{"compound": "La6 N1 O1 Sn2", "space_group": "Fm-3m", "method": "r²SCAN+rVV10", "formation energy [eV/atom]": -1.5}